{"compound": "PtSnSe", "space_group": "Pca21", "method": "r²SCAN", "shear modulus [GPa]": 61.8, "Young's modulus [GPa]": 157, "Poisson ratio": 0.27, "density [g/cm³]": 10.3, "hydrostatic bulk modulus [GPa]": 117, "universal anisotropy index": 0.19}
{"compound": "rock-salt ThSe", "method": "r2SCAN+rVV10", "shear modulus [GPa]": 31.0, "Young's modulus [GPa]": 85.1, "Poisson ratio": 0.37, "density [g/cm³]": 9.95, "hydrostatic bulk modulus [GPa]": 111, "universal anisotropy index": 26, "measured": "density = 10.18 g/cm³ (NaCl type, X-ray density, X-ray diffraction), bulk modulus = 125 GPa"}
{"compound": "Sn4SI6", "space_group": "C2/m, No. 12", "method": "r2SCAN+rVV10", "shear modulus [GPa]": 10.1, "Young's modulus [GPa]": 25.9, "Poisson ratio": 0.29, "density [g/cm³]": 5.34, "hydrostatic bulk modulus [GPa]": 20.1, "universal anisotropy index": 0.50, "measured": "Sn4SI6 (monoclinic): density = 5.31 g/cm³ (directly measured density)"}
{"compound": "TcC3O3Cl", "space_group": "I-43m, No. 217", "method": "r2SCAN+rVV10", "shear modulus [GPa]": 8.1, "Young's modulus [GPa]": 20.5, "Poisson ratio": 0.27, "density [g/cm³]": 2.79, "hydrostatic bulk modulus [GPa]": 14.6, "universal anisotropy index": 0.90}
{"compound": "Fe6ZnInN2", "space_group": "R-3m", "method": "r²SCAN", "shear modulus [GPa]": 70.9, "Young's modulus [GPa]": 185, "Poisson ratio": 0.31, "density [g/cm³]": 7.76, "hydrostatic bulk modulus [GPa]": 158, "universal anisotropy index": 0.12}
{"compound": "MgRuSn", "space_group": "P4/nmm, No. 129", "method": "r²SCAN", "shear modulus [GPa]": 34.5, "Young's modulus [GPa]": 90.6, "Poisson ratio": 0.31, "density [g/cm³]": 6.80, "hydrostatic bulk modulus [GPa]": 80.9, "universal anisotropy index": 1.6}
{"compound": "BaMnMoO6", "space_group": "P312", "method": "r2SCAN+U", "shear modulus [GPa]": 41.2, "Young's modulus [GPa]": 109, "Poisson ratio": 0.32, "density [g/cm³]": 4.93, "hydrostatic bulk modulus [GPa]": 93.7, "universal anisotropy index": 1.5}
{"compound": "PtCuSn2", "space_group": "P-3m1, No. 164", "method": "r²SCAN", "shear modulus [GPa]": 38.1, "Young's modulus [GPa]": 102, "Poisson ratio": 0.34, "density [g/cm³]": 10.6, "hydrostatic bulk modulus [GPa]": 109, "universal anisotropy index": 1.0}
{"compound": "Y8Sb4AsSe3", "space_group": "R-3m, No. 166", "method": "r2SCAN+rVV10", "shear modulus [GPa]": 47.0, "Young's modulus [GPa]": 116, "Poisson ratio": 0.24, "density [g/cm³]": 5.88, "hydrostatic bulk modulus [GPa]": 74.2, "universal anisotropy index": 1.0}
{"compound": "MnGa2SeS3", "space_group": "P1, No. 1", "method": "r²SCAN", "shear modulus [GPa]": 23.5, "Young's modulus [GPa]": 59.8, "Poisson ratio": 0.27, "density [g/cm³]": 3.86, "hydrostatic bulk modulus [GPa]": 43.0, "universal anisotropy index": 1.1}
{"compound": "MnSc2S4", "space_group": "Fd-3m", "method": "r²SCAN", "shear modulus [GPa]": 29.6, "Young's modulus [GPa]": 78.6, "Poisson ratio": 0.33, "density [g/cm³]": 3.04, "hydrostatic bulk modulus [GPa]": 76.4, "universal anisotropy index": 0.47, "measured": "density = 3.03 g/cm³ (spinel)"}
{"compound": "Ni3GaAl2", "space_group": "P4/mmm, No. 123", "method": "r²SCAN", "shear modulus [GPa]": 73.3, "Young's modulus [GPa]": 193, "Poisson ratio": 0.32, "density [g/cm³]": 7.04, "hydrostatic bulk modulus [GPa]": 178, "universal anisotropy index": 2.4}
{"compound": "chalcopyrite CdSiAs2", "method": "r²SCAN", "shear modulus [GPa]": 34.7, "Young's modulus [GPa]": 89.1, "Poisson ratio": 0.28, "density [g/cm³]": 5.04, "hydrostatic bulk modulus [GPa]": 68.3, "universal anisotropy index": 0.72, "measured": "density = 5.12 g/cm³ (chalcopyrite, X-ray density, X-ray diffraction)"}
{"compound": "CaAs2O6", "space_group": "P-31m", "method": "r²SCAN", "shear modulus [GPa]": 72.7, "Young's modulus [GPa]": 185, "Poisson ratio": 0.27, "density [g/cm³]": 4.59, "hydrostatic bulk modulus [GPa]": 121, "universal anisotropy index": 1.3}
{"compound": "NiIn2GeO6", "space_group": "R3, No. 146", "method": "r2SCAN+U", "shear modulus [GPa]": 82.3, "Young's modulus [GPa]": 214, "Poisson ratio": 0.30, "density [g/cm³]": 6.92, "hydrostatic bulk modulus [GPa]": 174, "universal anisotropy index": 0.22}
{"compound": "C34H26Co2N8O10", "space_group": "P-1, No. 2", "method": "r2SCAN+rVV10", "shear modulus [GPa]": 8.7, "Young's modulus [GPa]": 23.2, "Poisson ratio": 0.34, "density [g/cm³]": 1.65, "hydrostatic bulk modulus [GPa]": 12.3, "universal anisotropy index": 9.0}
{"compound": "BaMg4Sn3", "space_group": "P4/mmm, No. 123", "method": "r²SCAN", "shear modulus [GPa]": 32.2, "Young's modulus [GPa]": 77.4, "Poisson ratio": 0.20, "density [g/cm³]": 4.37, "hydrostatic bulk modulus [GPa]": 43.2, "universal anisotropy index": 0.14}
{"compound": "Ruddlesden-Popper Ba2ZrO4", "method": "r²SCAN", "shear modulus [GPa]": 59.4, "Young's modulus [GPa]": 152, "Poisson ratio": 0.28, "density [g/cm³]": 6.02, "hydrostatic bulk modulus [GPa]": 116, "universal anisotropy index": 0.30}
{"compound": "Ni3CrTe4", "space_group": "P-43m, No. 215", "method": "r²SCAN", "shear modulus [GPa]": 20.8, "Young's modulus [GPa]": 54.0, "Poisson ratio": 0.29, "density [g/cm³]": 6.74, "hydrostatic bulk modulus [GPa]": 43.7, "universal anisotropy index": 0.10}
{"compound": "RhSn2", "space_group": "Cmce, No. 64", "method": "r²SCAN", "shear modulus [GPa]": 52.9, "Young's modulus [GPa]": 138, "Poisson ratio": 0.30, "density [g/cm³]": 9.19, "hydrostatic bulk modulus [GPa]": 116, "universal anisotropy index": 0.01, "measured": "RhSn2 (CoGe2 type): density = 9.39 g/cm³ (low-temperature form)"}
{"compound": "ZrCo2P2", "space_group": "I4/mmm", "method": "r²SCAN", "shear modulus [GPa]": 117, "Young's modulus [GPa]": 295, "Poisson ratio": 0.26, "density [g/cm³]": 7.11, "hydrostatic bulk modulus [GPa]": 205, "universal anisotropy index": 0.06}
{"compound": "Nb7Fe3B8", "space_group": "P6/mmm, No. 191", "method": "r²SCAN", "shear modulus [GPa]": 182, "Young's modulus [GPa]": 443, "Poisson ratio": 0.21, "density [g/cm³]": 7.56, "hydrostatic bulk modulus [GPa]": 256, "universal anisotropy index": 0.24}
{"compound": "Pd5Se", "space_group": "C2/m, No. 12", "method": "r²SCAN", "shear modulus [GPa]": 36.9, "Young's modulus [GPa]": 103, "Poisson ratio": 0.39, "density [g/cm³]": 11, "hydrostatic bulk modulus [GPa]": 157, "universal anisotropy index": 2.2}
{"compound": "LaNi2Al", "space_group": "P63/mmc", "method": "r²SCAN", "shear modulus [GPa]": 34.8, "Young's modulus [GPa]": 92.1, "Poisson ratio": 0.32, "density [g/cm³]": 6.36, "hydrostatic bulk modulus [GPa]": 85.7, "universal anisotropy index": 0.70}
{"compound": "Sr11InP9", "space_group": "Iba2, No. 45", "method": "r2SCAN+rVV10", "shear modulus [GPa]": 30.7, "Young's modulus [GPa]": 74.8, "Poisson ratio": 0.22, "density [g/cm³]": 3.96, "hydrostatic bulk modulus [GPa]": 44.0, "universal anisotropy index": 0.12}
{"compound": "Y2CoIrGa", "space_group": "Imm2, No. 44", "method": "r²SCAN", "shear modulus [GPa]": 41.8, "Young's modulus [GPa]": 111, "Poisson ratio": 0.33, "density [g/cm³]": 8.55, "hydrostatic bulk modulus [GPa]": 110, "universal anisotropy index": 0.38}
{"compound": "Sc3Ni2Zn3", "space_group": "P-62m, No. 189", "method": "r²SCAN", "shear modulus [GPa]": 32.5, "Young's modulus [GPa]": 87.6, "Poisson ratio": 0.35, "density [g/cm³]": 5.65, "hydrostatic bulk modulus [GPa]": 94.8, "universal anisotropy index": 0.15}
{"compound": "PtSeS", "space_group": "R-3m", "method": "r2SCAN+rVV10", "shear modulus [GPa]": 27.6, "Young's modulus [GPa]": 69.3, "Poisson ratio": 0.26, "density [g/cm³]": 8.32, "hydrostatic bulk modulus [GPa]": 30.4, "universal anisotropy index": 4.7}
{"compound": "CoAsP", "space_group": "P21/c, No. 14", "method": "r²SCAN", "shear modulus [GPa]": 122, "Young's modulus [GPa]": 292, "Poisson ratio": 0.19, "density [g/cm³]": 6.46, "hydrostatic bulk modulus [GPa]": 156, "universal anisotropy index": 0.59}
{"compound": "YbSi3", "space_group": "I4/mmm, No. 139", "method": "r²SCAN", "shear modulus [GPa]": 62.0, "Young's modulus [GPa]": 146, "Poisson ratio": 0.18, "density [g/cm³]": 6.28, "hydrostatic bulk modulus [GPa]": 75.9, "universal anisotropy index": 0.06}
{"compound": "Na2O2", "space_group": "P-62m", "method": "r²SCAN", "shear modulus [GPa]": 35.1, "Young's modulus [GPa]": 87.4, "Poisson ratio": 0.25, "density [g/cm³]": 2.67, "hydrostatic bulk modulus [GPa]": 57.4, "universal anisotropy index": 0.08, "measured": "density = 2.6 g/cm³ (hexagonal)"}
{"compound": "WPt5Cu2", "space_group": "I4/mmm, No. 139", "method": "r²SCAN", "shear modulus [GPa]": 86.8, "Young's modulus [GPa]": 233, "Poisson ratio": 0.34, "density [g/cm³]": 18.6, "hydrostatic bulk modulus [GPa]": 243, "universal anisotropy index": 0.71}